Compound	Case	Theory	Hg-O(ligand) coordination bond length [Å]	Shortest bond distance between mercury and an aqua ligand [Å]	Maximum Hg–O distance to coordinated water [Å]
[Hg(NO<sub>3</sub>)(H<sub>2</sub>O)<sub>5</sub>]+ in aqueous media	octahedral, singlet, ligand bound by 1 O; ligand, in any protonation state: nitrate	B3LYP-D4/C-PCM with no outer waters	2.511	2.352	2.424